{"compound": "Mg3CdTe4 (magnesium cadmium telluride)", "space_group": "P-43m", "system": "Cl_i, alloy with ordered site occupancies", "method": "DD-RSH-CAM", "distance between Cl and its nearest neighbor Mg in the -1 charge state [Å]": 2.48}